DFT results

ScGaN₂ [Pna2₁] was studied in r²SCAN, where its bulk modulus equals 164 GPa.
Within r²SCAN, Mg₃Rh₄Al [Im-3m] is found to have a volume of 14.2 Å³/atom.
The (0001) surface of YZnPO [R-3m] was studied in r²SCAN, where its ionization energy equals 4.39 eV.
Within r²SCAN, BaZnOSe [P6₃mc] is found to have a lattice thermal conductivity along a at 300 K by the Boltzmann equation in r2SCAN of 3.83 W/(m K), a lattice thermal conductivity along b at 300 K by the Boltzmann equation in r2SCAN of 3.83 W/(m K), a lattice thermal conductivity along c at 300 K by the Boltzmann equation in r2SCAN of 2.47 W/(m K), a free path beyond which half of the heat is carried at 300 K by the Boltzmann equation in r2SCAN of 15.2 nm, a mean lattice thermal conductivity with one isotope of each element at 300 K by the Boltzmann equation in r2SCAN of 3.42 W/(m K) and a share of the heat-carrying phonons' scattering that is by four-phonon collisions at 300 K by the Boltzmann equation in r2SCAN of 10.2 %.
SrBe2N2 [I4/mcm] was studied in DD-r2SCANH with spin-orbit coupling, where its calculated band gap equals 3.80 eV.
In the lab, Ga2S3 (Cc) shows a band gap of 3.2 eV. Ga₂S₃ (gallium(III) sulfide) [P-3m1] was studied in HSE06+D3, where its calculated band gap equals 0.89 eV.
RbLiZnS₂ [I-4m2] (temperature: 300, grain: 50) was studied in Boltzmann equation in PBEsol, where its mean lattice thermal conductivity at 300 K by the Boltzmann equation in PBEsol equals 2.54 W/(m K), its lattice thermal conductivity in its worst direction at 300 K by the Boltzmann equation in PBEsol equals 1.49 W/(m K), its ratio of the best direction's lattice thermal conductivity to the worst's at 300 K by the Boltzmann equation in PBEsol equals 2.06, its mean width of the phonons, as a share of their frequency, at 300 K by the Boltzmann equation in PBEsol equals 2.00 %, its share of the lattice thermal conductivity that is tunnelling between modes at 300 K by the Boltzmann equation in PBEsol equals 2.72 % and its mean lattice thermal conductivity in grains of 50 nm at 300 K by the Boltzmann equation in PBEsol equals 1.68 W/(m K).
Within r²SCAN, Pd₅CuIn₂ (201) [Pbam] is found to have a work function of 4.63 eV.
Within r²SCAN, Sc₅Se₃ (021) [Pnma] is found to have a surface energy of 0.79 J/m2.
Within r²SCAN, LaSiO3F [P-62c] is found to have a calculated band gap of 5.50 eV.
Within HSE, Ca2ZrTiGe2O10 [P-1] is found to have a calculated band gap of 4.99 eV.
Within r²SCAN, Sc₂Cu₅Al₅ [P-6m2] is found to have a net moment of 0.00 μB/atom.